Calculated properties

Compound & Symmetry & System & Method & Remark & Result \\
\hline
triclinic Ga2CdSe2Te2 & P1 & Ge_Ga center (site 1 of 2), site fraction 1/10 & r2SCAN & - & theoretical largest energy gap near the Fermi level 0.817 eV; theoretical E_gap (HOMO-LUMO) 0.296 eV \\
TaCrN & P31m & (10-10) surface, 13.1 Å film & r2SCAN & doubtful & electronic DOS in a window of about ±0.2 eV centered on the Fermi energy 0.479 states/eV per atom; electron spin polarization in an energy window around E_F 16.05 %; maximum site-projected spin moment 2.361 Bohr magnetons \\
trigonal GaPdLa & P31m & In_Ga center, site fraction 1/9 & PBEsol & - & electronic DOS in a window of about ±0.4 eV centered on the Fermi energy 0.621 states/eV per atom \\
monoclinic In6NSbP2As2 & Cm & - & PBEsol & - & average volume per atom 26 Å³ per atom \\
rhombohedral AlZr2C & R-3m & (11-20) facet, 6.6 Å thick film & r2SCAN+SOC & - & WF 3.1 eV \\
tetragonal Al3CuPt4Sr2 & P-4m2 & In_Al center (4-fold site), site fraction 1/12 & r2SCAN+rVV10+SOC & doubtful: it includes the strain energy of another functional's geometry & ΔE_sub 0.5 eV \\
rhombohedral PdIr2Y4 & R-3m & - & rMS-RPBEl & - & electronic DOS in a window of about ±0.2 eV centered on the Fermi energy 0.491 states/eV per atom \\
trigonal InCuLa & P31m & - & r2SCAN & - & lattice parameter a 7.575 Å; unit-cell edge length c 4.259 Å \\
triclinic Cu4YLa3S4Te4 & P1 & - & PBEsol & - & CBM effective mass 0.29 m_0 \\
Li2PdI6 & - & sheet & TM & - & ionisation energy 6.2 eV \\
orthorhombic Mg6ZnBeS8 & Amm2 & - & PET-OMat-S+D3(BJ) (machine-learned potential) & - & incompressibility 65 GPa \\
PtPdV6Si2Ge2 & Pm & - & r2SCAN & - & formation enthalpy -0.4 eV/atom \\
monoclinic NpLiNa3O5 & Cm & - & PBEsol & doubtful & CBM effective mass 4.00 m_0 \\
tetragonal In5GeS4 & I4/m & - & PET-OMat-S (machine-learned potential) & - & average volume per atom 23 Å³ per atom \\
tetragonal MoBe12 & I4/mmm & - & r2SCAN & - & electronic DOS in a window of about ±0.4 eV centered on the Fermi energy 0.150 states/eV per atom \\
tetragonal Ni4Pd3Co & I4/mmm & (100) facet, 5.5 Å thick film & PBEsol+DMFT & - & largest paramagnetic-state d-shell local moment at long times 1.905 Bohr magnetons; instantaneous d-shell moment (maximum over sites) 1.973 Bohr magnetons \\